Computed values

Calculations on CoNi₂Cu₂ intermetallic (space group R3̄m, No. 166) (-1% biaxial strain in the (0001) plane) with GGA-PBEsol yield a net magnetic moment μ of 0.5 μ_B/atom.
Calculations on Ti₂MoIr intermetallic (space group Fm3̄m, No. 225) with GGA-PBEsol yield a lowest zone-center optical phonon frequency (negative if imaginary) of 176.5 1/cm.